Simulation summary

Crystal & Symmetry & Case & Functional & Remark & Result \\
\hline
B8 FeO & P63/mmc & +4.5% uniaxial strain along [11-20], other dimensions held & PET-OMat-S (machine-learned potential) & doubtful: it relaxed to a cell whose proportions differ from the given one's by over 8% & strain energy E$_{s}$ 12.09 meV/atom; uniaxial stress σ (positive in tension) 7.331 GPa \\
ordered In$_{0.75}$Ga$_{0.25}$N & P3m1 & (0001) plane strained biaxially by +1.5%, remaining dimensions unchanged & DFT-PBEsol & - & strain energy E$_{s}$ 6.159 meV/atom; half-trace of the in-plane stress tensor (compression negative) 4.617 GPa \\
ordered Hg$_{0.5}$Zn$_{0.5}$S$_{0.5}$Se$_{0.5}$ & P3m1 & (10$\bar{1}$0)-plane biaxial strain: -2.4% & DFT-PBEsol & - & strain energy E$_{s}$ 8.032 meV/atom; half-trace of the in-plane stress tensor (compression negative) -2.222 GPa \\
Sb$_{10}$Te$_{3}$ & R$\bar{3}$m & (0001)-plane biaxial strain: -3% & PET-OMat-S (machine-learned potential) & - & strain energy E$_{s}$ 10.65 meV/atom; half-trace of the in-plane stress tensor (compression negative) -1.709 GPa \\